{"formula": "wurtzite GaN", "sg": "P63mc", "case": "P on N's site next to S on N's site, charge +1, C1 symmetry", "xc": "HSE06 at r2SCAN's lattice", "mean P–Ga distance (defect P to 4 Ga neighbours) [Å]": 2.199}